Computed values

crystal  case  theory  remark  result
amorphous SiO₂ with an amorphous HfO₂ overlayer  added O atom (bonded to 1 Si at 1.62 Å and 2 Hf at 2.14 to 2.30 Å; 0.3 Å into the amorphous SiO2 from the interface) at interstitial O (charge -2; 0.3 Å into the amorphous SiO2 from the interface) in a stack  HSE06 ΔSCF  atoms' shifts narrowly missed their lab check; one small model of the interface; includes a wider rearrangement of the stack; atoms move off their sites; includes this model's interface dipole  EB − ⟨EB⟩ for O 1s (average taken inside the amorphous HfO₂ without the defect) 0.53 eV
amorphous 3:1:2 indium-gallium-zinc oxide  O atom (neighbours Ga at 1.85 Å (which has 4 O), Zn at 1.96 Å (3 O), In at 2.06 Å (5 O), Zn at 2.43 Å (6 O); 2.9 Å from the defect) at an O vacancy holding two H (charge 0; as two H on metals; the missing O was bonded to 1 In and 2 Zn; nearest metals Zn at 2.0 Å, In at 2.0 Å, Zn at 2.3 Å, In at 3.2 Å and Ga at 3.5 Å)  LAK ΔSCF on r2SCAN geometries  not checked against measurements; a learned potential made the glass  ΔBE(O 1s) relative to the O mean in the defect-free film 0.48 eV
monoclinic HfO2(010) between W(110) electrodes with 5.6 more O per nm²  O atom (bonded to 2 Hf at 2.05 to 2.17 Å and 2 W at 2.08 to 2.34 Å; 2.4 Å from the defect's centre; 1.8 Å into the monoclinic HfO2(010) from the electrode's outer plane) at interstitial H (1.3 Å outside the electrode's outer plane) in a stack  r2SCAN ΔSCF  atoms' shifts narrowly missed their lab check; one small model of the interface; the shift's zero is unsure by a few tenths of an eV  oxygen 1s core-electron binding energy relative to its average between 3 and 5.5 Å from the metal in defect-free monoclinic HfO₂(010) 0.01 eV
amorphous In-Ga-Zn oxide (In:Ga:Zn = 5:1:6)  O atom (neighbours Zn at 1.90 Å (which has 3 O), Zn at 1.97 Å (4 O), Zn at 2.04 Å (5 O), In at 2.48 Å (5 O); 2.96 Å from the defect) at interstitial H (charge -1; as H on metal; nearest metals Zn at 1.7 Å, In at 1.9 Å, Zn at 2.2 Å, Zn at 3.3 Å and Zn at 3.3 Å)  r2SCAN ΔSCF  not checked against measurements; a learned potential made the glass; usually not the lowest form at this charge; without the cell's charged background, about 0.2 eV higher per unit of positive charge  ΔBE(O 1s) relative to the O mean in the defect-free film -0.20 eV